Compound	Space group	Case	Theory	Remark	Result
isolated neutral Ru–Au diatomic system	-	lowest-energy electronic solution found, classical scattering integral over the repulsive part of the pair potential, Ru impact on Au at rest, energy as E_lab	scalar-relativistic r2SCAN	not checked against measurements	nuclear stopping cross section per target atom at a projectile energy of 151 eV 353 eV Å²; nuclear stopping cross section per target atom at a projectile energy of 454 eV 700 eV Å²; nuclear stopping cross section per target atom at a projectile energy of 1513 eV 1380 eV Å²; nuclear stopping cross section per target atom at a projectile energy of 4539 eV 2350 eV Å²
the gas-phase oxidative addition RhH(CO)3 + NH3 → RhH2(NH2)(CO)3	-	-	PBE0-D3(BJ)//ωB97X-D3(BJ)	the same calculation in ωB97M-V missed its lab check on transition metals' reaction enthalpies	enthalpy of reaction at 298 K 96.7 kJ/mol
clean Ru(0001) surface	-	surface Ru atom (bonded to 9 Ru, and to Mo of the adsorbate; level with the adsorbate-free surface's top heavy atom; one of 2 alike) beside the adsorbed product of the step MoO2Cl* → MoO2* + Cl* (earlier: MoO2Cl2 dissociates at its bond to Cl), adsorption density 0.99 nm⁻²	PBEsol ΔSCF on r2SCAN+rVV10 geometries	its lab check passed, but had no case like this; the product may have lower forms	binding energy of the Ru 3d5/2 photoemission line (zero at the Fermi level, calibrated using one measured line) 279.63 eV; XPS chemical shift of Ru 3d5/2 from the substrate component -0.36 eV
β-phase Si3N4(0001) with surface densities of 6.0 nm⁻² for fluorine and 6.0 nm⁻² for NH	-	ligand transfer F* + Al(CH3)3 → CH3* + AlF(CH3)2, which hands CH3 to a top Si atom (originally bonded to 3 N and 1 F), in-plane supercell area: 1.50 nm2	ωB97M-V//r2SCAN+rVV10	not checked against measurements	adsorption energy before reaction (negative if bound) -0.74 eV; energy change of reaction, separated reactants to products after desorption -0.43 eV; reaction energy with products still adsorbed, relative to the separated reactants -0.98 eV; E_des(product) 0.54 eV
the reaction CH2* + O* → CH* + OH* on Cu(111)	-	-	harmonic transition-state theory on RPBE//rev-vdW-DF2	-	common logarithm of the rate constant of the forward reaction in s⁻¹ per site, at 200 °C and unit coverages 3.1; common logarithm of the rate constant of the forward reaction in s⁻¹ per site, at 300 °C and unit coverages 4.8; common logarithm of the rate constant of the forward reaction in s⁻¹ per site, at 400 °C and unit coverages 6.0; log10 of the reverse reaction rate per site in s⁻¹ at unit coverages and 300 °C 4.0
bare wurtzite ZnO(10-10)	-	ordered monolayer of the thiol C10H5F17S (R-SH → RS* + H*, R = 1H,1H,2H,2H-perfluorodecyl, H* on a surface anion), molecules packed at 2.98 per nm², 1 to a cell	r2SCAN+rVV10 on rev-vdW-DF2 geometries	not checked against measurements	average reaction energy per adsorbate (uncoated surface and gas as reference, negative = favourable) -2.86 eV
hydroxylated α-Al2O3(0001), with 15.3 bridging OH per nm²	-	ordered monolayer of the aminosilane C16H21NSi (O-H* + R-SiMe2(NMe2) → O-SiMe2R* + HNMe2, R = biphenyl-4-yl), 2.56 molecules per nm², 2 per cell	rev-vdW-DF2	this kind of calculation missed its lab check	monolayer height, measured from the uncoated surface's highest atom to the molecules' highest atom with H omitted 7.9 Å
AlN	P63mc	ordered substitutional alloy with C occupying 1/8 of the N sites, wurtzite structure, neutral Al8N7C cell of symmetry Cm, in shear on (10-10) along [-12-10], other stresses relaxed	r2SCAN	the cell distorts with no load, and only one orientation of that was followed	shear-induced dilatation at 21% shear strain -2.3 %; shear-induced dilatation at 22.8% shear strain -2.9 %; shear-induced dilatation at 24.5% shear strain -3.6 %